[r2SCAN on HSE06 geometries] monoclinic HfO2 in P21/c, C on O's site next to a vacancy of O, charge +1, spin 1/2, on the O site with 4 Hf at a mean 2.20 Å and the O site with 3 Hf at a mean 2.08 Å, about C1 symmetry, nucleus: O with 4 Hf at 2.14 to 2.26 Å, 2.59 Å from the atom with the most spin (remark: this charge is never the stable one; in a test radical the isotropic part was over 25% off the all-electron value): isotropic part of the ¹⁷O hyperfine tensor = -31.7 MHz, anisotropic ¹⁷O hyperfine coupling constant b (A∥ = a + 2b) = -10.2 MHz
[PBEsol on HSE06 geometries] α-quartz SiO2 in P3221, Fe on Si's site, charge -1, spin 5/2, about C2 symmetry, nucleus: O with 2 Si at 1.60 to 1.63 Å, 4.03 Å from the atom with the most spin, mean of 2 alike: isotropic part of the ¹⁷O hyperfine tensor = -0.49 MHz, anisotropic ¹⁷O hyperfine coupling constant b (A∥ = a + 2b) = -0.24 MHz, ¹⁷O quadrupolar coupling constant CQ = -4.88 MHz, ∫(ρ↑ − ρ↓) dV over the atom's Voronoi cell = 0.004 electrons
[DD-PBE0 on HSE06 geometries] sapphire (Al2O3), Fe incorporated on the Al sublattice, charge +1, spin 1, about C1 symmetry, nucleus: O with 3 Al at 1.88 to 2.01 Å and 1 Fe at 1.92 Å, 1.92 Å from the atom with the most spin: isotropic part of the ¹⁷O hyperfine tensor = 0.34 MHz, anisotropic ¹⁷O hyperfine coupling constant b (A∥ = a + 2b) = 3.98 MHz, ¹⁷O quadrupolar coupling constant CQ = -4.15 MHz, ∫(ρ↑ − ρ↓) dV over the atom's Voronoi cell = -0.034 electrons
[DD-PBE0 on HSE06 geometries] zincite (ZnO), vanadium incorporated on the Zn sublattice, charge +2, spin 1/2, about Cs symmetry, nucleus: O with 1 V at 1.81 Å and 3 Zn at 2.09 to 2.13 Å, 1.81 Å from the atom with the most spin, mean of 2 alike: isotropic part of the ¹⁷O hyperfine tensor = 2.68 MHz, anisotropic ¹⁷O hyperfine coupling constant b (A∥ = a + 2b) = -6.08 MHz, ¹⁷O quadrupolar coupling constant CQ = 1.28 MHz, ∫(ρ↑ − ρ↓) dV over the atom's Voronoi cell = 0.011 electrons